compound & case & functional & remark & result \\
\hline
amorphous Al$_{2}$O$_{3}$ surface at a coverage of 7.2 OH per nm² & surface Al atom (bonded to 5 O, and to N of the adsorbate; 2.0 Å below the adsorbate-free surface's top heavy atom) beside intact adsorbed N2H4, surface coverage 0.90 nm⁻² & r2SCAN ΔSCF on r2SCAN+rVV10 geometries & one small patch, and a learned potential made the glass; the surface is metastable, as it has a lower form; its calibration, in a metal, may not carry over & E$_{B}$(Al 2p3/2) (adsorbate-free surface E$_{vac}$ = 0, calibrated to one experimental line) 79.85 eV \\
clean (110) surface of RuAl & surface Al atom (bonded to 6 Ru and 4 Al, and to Cl of the adsorbate; level with the adsorbate-free surface's top heavy atom) beside reacted TiCl4 (split into Cl3Ti (on Al and Ru) and Cl (on Al and Ru)), surface coverage 1.00 nm⁻² & RPBE ΔSCF on r2SCAN+rVV10 geometries & its lab check passed, but had no case like this; its calibration, in a metal, may not carry over; other products may be lower & binding energy of the Al 2p3/2 photoemission line (zero at the Fermi level, calibrated using one measured line) 72.47 eV \\